Relaxed structures from a DFT study of interstitial O near the interface of amorphous HfO2 on amorphous InGa3Zn2O8

They can include metastable forms and reference structures, such as a clean host or a free molecule. Learned potentials proposed many of the starting structures, and made any amorphous part.

A periodic cell (Ga60Hf80In20O321Zn40), relaxed in HSE06:
521
Lattice="11 11 0 -11 11 0 0 0 25.96" pbc="T T T"
O -4.761 8.408 0.014
O 6.241 8.419 0.005
Ga 0.831 4.878 0.101
Ga 0.848 15.848 0.163
O 0.615 1.309 0.349
O 0.631 12.353 0.411
Ga -9.214 9.351 0.555
Ga 1.778 9.392 0.554
O 4.492 5.77 0.69
O -6.72 10.979 0.668
O 4.316 11.007 0.661
O 4.493 16.752 0.739
O 0.426 8.15 0.836
O -0.762 5.876 0.891
O -7.583 8.456 0.923
O 3.419 8.484 0.871
O -0.738 16.843 0.932
O 0.444 19.11 0.87
Zn -6.248 12.882 0.973
Zn 4.782 12.904 1.007
In -1.253 2.425 1.08
In -1.247 13.442 1.115
O -3.302 9.983 1.281
O 7.714 9.958 1.286
O 1.788 5.552 1.568
O -3.834 5.845 1.684
Zn 7.306 11.84 1.713
Zn -3.715 11.859 1.693
O 1.809 16.515 1.651
O -3.843 16.841 1.693
Zn -3.957 7.99 1.775
Zn 7.048 7.966 1.77
In -1.232 9.809 1.822
In 9.773 9.778 1.822
O -9.963 10.365 1.945
O 1.039 10.39 1.961
Zn -5.319 15.566 2.01
Ga -6.518 9.784 2.112
Ga 4.51 9.785 2.079
Ga -9.612 12.259 2.11
O -4.807 13.618 2.137
O 6.252 13.642 2.147
Zn 5.682 15.588 2.062
Ga 0.481 6.789 2.22
Ga 1.403 12.298 2.158
O -7.875 13.022 2.156
O 3.155 13.034 2.191
O 0.546 2.98 2.318
O -2.037 7.803 2.344
Ga 0.495 17.764 2.262
In 3.45 6.811 2.354
O 0.581 14.03 2.412
O -2.031 18.751 2.362
Zn 2.503 3.85 2.527
Ga -2.137 5.678 2.512
O 9.339 11.848 2.469
O -1.662 11.856 2.482
Ga -2.137 16.62 2.54
In 3.455 17.763 2.459
O -2.005 3.765 2.607
O -2.113 14.731 2.553
Zn 2.596 14.851 2.691
O 5.218 8.084 2.836
O -5.794 8.081 2.878
O -5.24 11.062 2.993
O 5.782 11.054 2.982
O 1.704 7.856 3.087
O 1.712 18.838 3.148
O 4.154 4.908 3.24
O 4.215 15.903 3.363
O -0.448 5.831 3.501
O -7.673 10.194 3.486
O 3.345 10.165 3.459
O -0.432 16.797 3.548
Zn -3.479 13.898 3.608
Zn 7.564 13.933 3.613
Ga -9.498 9.647 3.724
Ga 1.514 9.649 3.719
Zn 4.043 12.002 3.708
Zn -6.97 12.056 3.704
Ga -0.022 4.033 3.761
Ga 0.139 15.072 3.902
O -0.717 9.636 3.973
O -0.721 20.603 3.959
O -9.843 11.732 4.075
O 1.173 11.754 4.099
O -2.845 6.085 4.284
O -2.846 17.013 4.326
O 1.745 4.309 4.354
In -1.97 7.974 4.499
Ga 6.729 10.612 4.471
Ga -4.278 10.654 4.482
In 10.07 11.745 4.501
In -0.918 11.781 4.514
In -1.977 18.925 4.502
O 1.877 15.287 4.561
Ga -5.547 7.848 4.729
Ga 5.421 7.833 4.706
O 7.067 8.844 4.681
O -3.923 8.89 4.705
O 3.478 6.958 4.773
Ga 3.275 5.111 4.877
O 3.478 17.882 4.891
O -0.76 2.909 5.023
O -2.976 11.928 4.974
O 8.02 11.898 4.963
O -0.769 13.952 5.041
O -4.437 14.541 5.097
O 6.671 14.597 5.128
Ga 3.457 16.034 5.152
O -7.344 13.014 5.291
O 3.702 12.963 5.277
Ga -3.721 5.229 5.608
O 1.621 9.277 5.565
Ga -3.824 16.161 5.585
O 1.595 20.294 5.581
O 5.823 6.376 5.725
O -5.089 6.422 5.761
O 5.852 11.195 5.981
O -5.164 11.252 5.983
In -9.09 12.155 6.011
In 1.922 12.251 6.029
Ga 2.795 8.028 6.107
Zn 5.116 13.894 6.141
Ga 2.736 19.007 6.12
Zn -5.903 13.813 6.214
O -6.458 8.689 6.326
O -1.188 7.837 6.42
O 4.589 8.647 6.352
O -0.212 0.28 6.549
O -1.304 18.87 6.46
O -0.192 11.311 6.573
O 3.199 4.724 6.702
Zn 0.034 9.311 6.677
Zn -0.005 20.276 6.69
Ga -0.484 3.3 6.783
Ga 7.433 12.034 6.769
Ga -3.544 12.061 6.794
Ga -0.561 14.371 6.812
O 4.095 15.496 6.803
Ga 4.737 10.329 7.126
Ga -6.265 10.356 7.122
O -0.119 5.044 7.213
O -2.786 5.154 7.232
O 1.067 13.654 7.307
O -6.528 15.467 7.324
O -0.525 16.123 7.291
O -3.136 16.164 7.326
O 1.1 2.529 7.352
Zn -5.45 7.25 7.432
O -7.984 10.964 7.406
O 3.024 10.973 7.376
Ga -1.416 6.396 7.513
Zn 5.603 7.076 7.473
O -1.848 2.302 7.599
O -4.649 13.283 7.62
O -1.898 13.292 7.595
O 6.357 13.3 7.56
Ga -1.935 17.597 7.64
O 2.137 7.36 7.678
O 2.009 18.42 7.701
Zn 1.627 5.441 7.796
O -2.698 10.716 7.804
O 8.306 10.732 7.806
O 7.379 7.615 8.247
Ga -1.091 11.6 8.219
Ga 9.925 11.599 8.21
O -3.809 7.665 8.31
Zn 0.868 16.883 8.268
O -5.241 10.418 8.619
O 5.777 10.38 8.618
In -3.248 3.588 8.653
O 0.417 9.766 8.651
In -3.292 14.56 8.717
Ga 4.277 15.639 8.72
O 0.392 20.793 8.665
O -6.527 6.569 8.902
Ga -3.588 9.394 8.894
Ga 7.433 9.385 8.863
Ga -8.798 10.266 8.917
Ga 2.199 10.328 8.902
Zn 1.774 13.678 9.024
Zn 1.816 2.499 9.069
O 4.603 6.654 9.064
O 3.783 13.888 9.143
O -0.829 6.876 9.21
Zn -5.486 12.405 9.249
Zn 5.486 12.549 9.182
O -0.825 17.884 9.214
Ga 4.272 4.543 9.301
O -7.18 13.704 9.293
Ga 2.838 7.357 9.457
O 6.09 15.643 9.454
Ga 2.809 18.332 9.455
O 2.481 5.375 9.624
O -7.524 9.111 9.571
O 3.445 9.165 9.585
O 2.255 16.458 9.61
O -4.898 15.579 9.868
Ga -0.285 8.618 9.965
O -9.007 11.672 10.039
O 1.945 11.778 9.952
O -1.082 11.964 10.043
O 9.924 11.976 10.042
Ga -0.294 19.671 10.018
In -4.615 6.658 10.122
O -2.047 9.289 10.132
O 8.947 9.319 10.128
O -3.797 12.998 10.106
O 7.195 13.055 10.085
In 6.352 6.679 10.293
O -2.099 4.138 10.434
O 6.444 8.855 10.513
O -2.105 15.139 10.452
O 1.339 7.792 10.595
O -4.57 8.871 10.566
O 1.32 18.851 10.616
Ga -1.417 5.855 10.658
Ga 4.859 9.889 10.666
Ga -1.436 16.852 10.693
O 1.188 3.082 10.789
Ga -6.176 9.814 10.754
O 4.814 11.712 10.754
O 1.127 14.121 10.776
O -6.1 11.623 10.917
Ga -2.662 11.914 11.049
Ga 8.32 11.942 11.011
Zn 0.497 11.42 11.143
O -2.826 6.826 11.208
Zn -10.518 11.41 11.158
In 3.3 12.999 11.198
O -2.81 17.873 11.218
In -7.633 12.926 11.276
Ga 1.865 4.754 11.442
Ga 1.828 15.795 11.397
O 3.652 4.055 11.585
Zn -3.803 14.478 11.552
Zn 7.279 14.485 11.552
O -0.005 5.276 11.686
Ga -3.014 8.774 11.705
Ga 7.979 8.836 11.703
O 3.529 15.023 11.678
O -0.027 16.309 11.714
O -5.837 6.63 11.815
O 0.108 9.584 11.86
O 0.064 20.587 11.886
In -0.697 3.129 12.01
O 5.127 6.69 11.975
In -0.73 14.137 12.047
O 7.708 10.705 12.216
O -3.198 10.658 12.265
O -6.606 9.225 12.416
O 4.537 9.399 12.39
Ga 1.139 8.03 12.482
O -2.659 13.11 12.515
O 8.396 13.108 12.494
Ga 4.744 16.045 12.499
Ga 1.127 19.03 12.514
Ga 4.764 5.064 12.591
O 0.028 1.297 12.834
O 2.129 6.313 12.817
O -0.022 12.284 12.821
O 2.11 17.327 12.832
O 2.802 11.943 12.909
O -8.134 11.943 13.004
O -4.755 15.099 13.04
O 6.224 15.074 12.96
Zn -5.299 7.992 13.177
Zn 5.715 8.118 13.23
O 1.387 3.741 13.312
O 1.284 14.709 13.346
O -0.399 7.381 13.393
O -3.404 8.221 13.393
O 7.622 8.282 13.39
O -0.408 18.385 13.424
Zn -0.631 10.406 13.463
Zn 10.402 10.42 13.496
Zn 3.435 10.223 13.616
Zn -7.538 10.184 13.68
O -1.215 4.146 13.827
O -1.283 15.186 13.835
Hf 0.276 5.515 13.862
Hf 0.261 16.505 13.884
Hf 1.582 1.963 14.114
O 2.113 8.607 14.054
Hf -3.562 11.803 14.108
Hf 7.427 11.8 14.094
Hf 1.561 12.927 14.103
O 2.072 19.602 14.104
O 4.318 16.247 14.346
O 4.286 5.212 14.413
Zn -2.082 7.422 14.534
Zn -2.064 18.467 14.539
Hf 3.19 6.923 14.709
O 8.937 10.684 14.741
O -5.258 13.013 14.747
O 5.74 13.014 14.717
Hf 3.177 17.915 14.713
O -2.065 10.673 14.766
O -6.077 7.922 14.97
O 4.928 7.933 14.992
Hf 5.744 15.009 15.03
O -10.458 10.793 15.087
O 0.543 10.792 15.055
Hf -5.258 14.999 15.083
O -4.877 10.604 15.268
O 6.141 10.608 15.272
O 8.483 13.129 15.337
O 1.667 5.683 15.365
O -2.513 13.127 15.355
O 1.674 16.656 15.378
O 3.305 10.571 15.52
O -7.957 13.433 15.525
O 3.039 13.425 15.493
O -3.656 5.036 15.571
O -0.918 5.939 15.603
O -7.697 10.554 15.564
O -3.669 16.046 15.634
O -0.909 16.934 15.632
O 0.415 2.203 15.759
Hf -1.849 4.076 15.807
O 0.415 13.19 15.767
Hf -1.858 15.082 15.828
Hf 1.58 9.453 16.148
Hf -1.04 11.841 16.119
Hf 9.956 11.848 16.111
Hf -6.392 11.962 16.129
Hf 4.61 11.971 16.11
O -3.048 7.857 16.17
Hf -9.434 9.44 16.172
O -3.03 18.886 16.167
Hf -4.831 8.843 16.419
Hf 6.179 8.852 16.437
O 2.712 7.672 16.599
O 2.705 18.659 16.613
O -0.001 8.1 16.705
O -0.004 19.095 16.728
O 5.422 14.955 17.023
O -0.036 4.115 17.065
Hf 0.683 6.196 17.075
Hf 1.839 13.984 17.147
O -5.586 14.954 17.072
O -0.037 15.105 17.074
Hf 0.686 17.187 17.087
Hf 1.836 2.978 17.167
O -0.878 10.372 17.506
O 10.112 10.378 17.503
O -5.515 7.179 17.558
O 5.5 7.178 17.57
O -5.049 12.202 17.62
O 5.955 12.204 17.608
O -2.549 4.278 17.717
Hf -1.864 8.487 17.737
O -2.545 15.262 17.747
Hf -4.147 5.616 17.798
Hf -4.144 16.602 17.827
Hf -1.861 19.484 17.756
O -1.467 1.837 17.879
O -6.053 9.704 17.917
O -3.507 9.687 17.887
O 4.946 9.705 17.912
O 7.494 9.685 17.911
O -8.839 10.058 17.919
O 2.16 10.085 17.889
O -1.463 12.821 17.896
O -7.5 12.861 17.903
O 3.51 12.872 17.878
O 2.179 4.824 18.009
O 2.181 15.82 18.018
Hf -7.316 8.075 18.438
Hf 3.695 8.069 18.43
O 1.053 1.749 18.557
O 1.071 12.773 18.555
O -2.759 6.841 18.69
O -2.751 17.834 18.697
Hf -5.723 13.824 18.818
Hf 5.282 13.834 18.789
Hf -0.944 3.651 18.905
O -0.242 5.763 18.915
Hf -0.93 14.634 18.918
O -0.237 16.754 18.925
O 1.666 7.508 18.985
O 1.663 18.507 19.005
Hf -4.599 10.919 19.201
Hf 6.412 10.936 19.209
Hf 10.082 11.421 19.247
Hf -0.931 11.402 19.259
Hf -8.32 11.48 19.322
Hf 2.68 11.495 19.303
O 6.098 15.746 19.421
O -0.865 8.432 19.541
O -4.892 15.734 19.46
O -0.862 19.426 19.558
O 3.837 6.429 19.658
O 3.836 17.435 19.663
O -4.087 13.085 19.809
O 6.914 13.091 19.794
Hf 1.78 5.617 19.913
Hf 1.782 16.616 19.922
O -6.369 11.925 19.992
O 4.632 11.93 19.977
O -7.73 9.41 20.102
O 3.276 9.41 20.079
O -2.652 10.796 20.102
O 8.37 10.807 20.113
O -10.224 10.782 20.187
O 0.785 10.778 20.17
O 0.742 3.886 20.31
O -2.13 4.526 20.285
O 0.743 14.888 20.332
O -2.114 15.513 20.305
O -1.121 2.078 20.444
Hf -1.546 6.511 20.443
O -6.811 14.438 20.441
O 4.198 14.439 20.426
Hf 0.969 8.767 20.493
O -1.105 13.059 20.455
Hf -1.536 17.499 20.456
Hf 0.965 19.766 20.517
O -4.873 9.741 20.912
O 6.145 9.753 20.916
O -8.626 12.587 21.129
O 2.377 12.585 21.126
Hf 4.729 5.327 21.183
Hf 4.729 16.323 21.174
O 0.403 6.797 21.266
O -2.95 7.694 21.325
Hf -3.432 14.285 21.275
Hf 7.576 14.279 21.267
O 0.407 17.785 21.28
O -2.937 18.692 21.327
Hf 0.571 2.269 21.51
Hf 0.579 13.271 21.524
O 2.652 5.604 21.74
O 2.659 16.597 21.747
Hf -2.927 9.638 21.793
Hf 8.106 9.636 21.798
Hf -6.629 9.049 21.871
Hf 4.38 9.065 21.852
O -0.759 9.483 21.917
O -0.728 20.462 21.942
O -4.379 4.922 21.98
O -5.726 7.182 22.004
O 5.276 7.193 22.001
Hf -6.79 13.004 22.001
Hf 4.213 13.01 21.989
O -4.379 15.927 21.997
O 2.277 8.454 22.126
O 2.278 19.438 22.148
O -1.89 5.738 22.5
O -6.756 10.963 22.537
O 4.251 10.978 22.526
O -4.787 13.162 22.516
O 6.219 13.162 22.507
O -1.878 16.738 22.52
O -2.312 2.797 22.897
Hf -3.795 6.699 22.942
O -2.313 13.8 22.902
O -6.778 14.97 22.896
O 4.229 14.969 22.895
Hf -3.778 17.701 22.948
O 0.48 3.454 23.105
Hf 1.624 6.792 23.053
O 0.493 14.448 23.126
Hf 1.625 17.769 23.072
O 0.432 0.927 23.221
O 0.421 11.932 23.236
O -3.895 8.747 23.446
O 7.124 8.748 23.447
O 8.674 10.745 23.489
O -2.365 10.761 23.474
Hf -0.375 10.163 23.716
Hf -0.332 21.146 23.743
Hf -1.332 4.338 23.803
Hf -1.319 15.328 23.819
O 0.343 8.239 23.968
O -6.753 8.919 24.021
O 4.241 8.943 23.996
O -7.836 12.704 24.027
O 3.173 12.721 24.018
O 0.347 19.207 23.989
O 5.772 5.985 24.448
O 3.078 6.365 24.393
Hf -3.905 13.238 24.41
Hf 7.092 13.232 24.403
O 3.079 17.351 24.417
O 0.272 5.808 24.456
O -5.241 5.974 24.464
O 0.286 16.786 24.495
Hf -7.079 10.855 24.566
Hf 3.938 10.879 24.56
Hf 1.265 2.169 24.655
O -2.606 6.751 24.74
O -4.926 11.339 24.716
O 6.098 11.331 24.696
Hf 1.275 13.156 24.68
Hf 4.122 4.499 24.768
Hf 4.124 15.484 24.77
O -2.597 17.756 24.762
O -2.982 3.996 24.973
O -9.077 10.29 24.964
O 1.939 10.354 24.982
O -2.984 15.003 24.973
Hf -3.531 9.938 25.119
Hf 7.493 9.934 25.12
Hf 4.614 7.476 25.316
Hf -0.838 7.383 25.358
Hf -6.4 7.456 25.366
O -5.589 14.039 25.413
O 5.418 14.025 25.414
Hf -0.822 18.354 25.387
O -0.345 3.498 25.501
O 2.309 3.827 25.451
O -1.429 9.441 25.468
O -0.341 14.488 25.519
O 2.315 14.818 25.466
O -1.399 20.426 25.493
Zn -3.784 5.532 25.774
Zn -3.78 16.537 25.78
O -2.788 12.38 25.902
O 8.208 12.372 25.904
